Calculated properties

Within DFT (r2SCAN), RuGe (Pm-3m) is found to have a bulk elastic modulus of 235 GPa.
Within PET-MAD-S 1.6+D3(BJ) (machine-learned potential), AsSbSe2Te (P2/m) is found to have a bulk elastic modulus of 37 GPa.
Within SevenNet-l3i5 (machine-learned potential), CoCu (No. 65) is found to have a bulk elastic modulus of 203 GPa.
Within MACE-MPA-0 (machine-learned potential), K3PtO2 (No. 136) is found to have a bulk elastic modulus of 29 GPa.
Within DFT (PBE), Rb2LiBiCl6 (No. 123) is found to have a bulk elastic modulus of 19 GPa.
Within DFT (PBEsol), half-Heusler YPdBi (No. 216) is found to have a bulk elastic modulus of 88 GPa.
CaSrZr2O6 (Pmm2) was studied in MACE-MPA-0 (machine-learned potential), where its bulk elastic modulus equals 120 GPa.
rock-salt BaTe (No. 225) was studied in DFT (r2SCAN), where its bulk elastic modulus equals 31 GPa. Measurements on it find a bulk modulus of 35.8 GPa.